First-principles data

| crystal | space group | case | theory | remark | result |
|---|---|---|---|---|---|
| adsorbate-free Ir(111) | - | band of the skeletal bend at N bonded to two C and two Ir (mixed with the skeletal bend at Ir bonded to 9 Ir and N; the 3rd highest in wavenumber of 3 such; one mode per cell) at the reacting site before the step NMe2* + H* → HNMe2 (earlier: HNMe2 dissociates at a bond to H), lateral cell size 1.0 nm² | r²SCAN+rVV10 | such values missed their lab check in r2SCAN+rVV10 | harm. freq. 336 cm⁻¹; harmonic wavenumber ν̃ of the deuterated analogue (D instead of H) 305 cm⁻¹ |
| RhAl intermetallic | Pm-3m | vacancy-mediated migration of Ir, begun from Ir on an Al site and an Al vacancy, lowest pair configuration with Ir relocated to an Rh site | DFT (r2SCAN) | not checked against measurements; an upper bound; activation energies built on it missed their lab check | migration energy for three-dimensional diffusion 2.39 eV; highest transition-state energy among the impurity hops, referenced to the ground-state impurity–vacancy complex 2.03 eV |
| reaction Co(acac)3* → Co(CH3C(O)CHC(CH2)O)(acac)2* + H* on Co/Si-terminated CoSi(100) precovered with 5.1 Cl per nm² | - | 1.56 nm² cell, acac: acetylacetonate | RPBE//rev-vdW-DF2 | the reactant is unbound in this method, so this means little | barrier height from the adsorbed reactant to the transition state 5.11 eV |
| theta-Al2O3 | - | Ga–vacancy complex (Ga_{Al}–V_{O}), charge +1, spin 1/2, on the Al site with 4 O at a mean 1.77 Å and the O site with 3 Al at a mean 1.83 Å, about Cs symmetry, nucleus: Ga with 3 O at 1.83 to 1.87 Å, part of the defect and with the most spin | r²SCAN on HSE06 geometries | this charge is never the stable one | nuclear quadrupole coupling constant (NQCC) of gallium-69 14.7 MHz; spin density integrated over the atom's Voronoi cell 0.480 electrons |
| wurtzite (B4) ZnO with a bare (10-10) surface | - | C atom (in C3H9Si; bonded to 3 H and Si; C-Si 1.86 Å; one of 2 alike) of reacted SiMe3Cl (split into C3H9Si (on O) and Cl (on Zn)), areal coverage of 0.75 per square nanometer | HSE06 ΔSCF on r²SCAN+rVV10 geometries | not checked against measurements; other products may be lower | ΔEB(C 1s) relative to C bound to one Si and 3 H in gaseous (CH3)3SiCl -1.00 eV |
| Pb-doped Si3Ge (P-4m2, 1.5×10²¹ cm⁻³, 4.17% of Si sites substituted) | - | ordered alloy, neutral dopants (periodic supercell), site neighbored by 2 Si and 2 Ge, pristine r2SCAN lattice, site symmetry mm2, spin-orbit coupling excluded | TASK on r²SCAN geometries | not checked against measurements; another form is close in energy, and other methods may prefer it | conduction band velocity normalized to the undoped band's at the level one electron per dopant would reach (corrected for the dopant array's band folding) 0.99; Bloch character of the unfolded conduction band at the filling level for one electron per dopant atom 95 %; Pb contribution to the conduction band at the energy reached by filling it with one electron per dopant 4.6 %; wavefunction weight of the undoped conduction band on the replaced atom, at the nominal Fermi level for one electron per impurity atom 3.0 % |
| MoOF4·(CH3)3CNH2 reactant complex preceding gas-phase protolysis to MoO((CH3)3CNH)F3 + HF | - | singlet state | PBE0-D3(BJ)//ωB97X-D3(BJ) | not checked against measurements | enthalpy relative to the separated reactants at 298 K -100.3 kJ/mol |
| reaction Al(C2H5)2* + ZrF4* → Al(C2H5)2F* + ZrF3* on Al-terminated D023-ZrAl3(110) | - | - | harmonic transition-state theory on RPBE//rev-vdW-DF2 | a reactant or product has no intact minimum | base-10 logarithm of the per-site reverse rate constant in s⁻¹ at 300 °C and unit coverages 9.0 |